Computed values

We ran DFT-LDA on Hf4S7Te (space group Pm, no. 6) and found that its calculated band gap is 0.0 eV.
When CdHgTe2 (space group P-4m2, no. 115) ((2+2) SL) is calculated with HSE06 hybrid DFT, the calculated band gap is 0.7 eV.
We ran DFT-LDA on HfNb4 (space group R-3m) and found that its calculated band gap is 0.0 eV.
When 1T-VTe2 (space group P-3m1) (+2.25% shear strain between [1-100] and [11-20]) is calculated with HSE12s, the calculated band gap is 0.0 eV.